DFT results

Sc₂RhSi (Amm2, #38) by r2SCAN meta-GGA => formation energy from the elements -0.88 eV per atom
La2Pt4GaAs3 (P-4m2) by r2SCAN meta-GGA => average interband ε₂ between 800 and 2500 nm 24
Rb₂Al₂V₂O₉ (P1̄, #2) by HSE06 hybrid DFT => calculated minimum direct band gap 5.16 eV, calculated band gap in the presence of spin-orbit coupling 5.15 eV
Ra₂Ca₂Bi₂O (I4/mmm, #139) by r2SCAN shifted to the HSE06 gap + SOC => refractive index at 589 nm (E ⊥ c) 3.48, refractive index along the c axis at 589 nm 3.89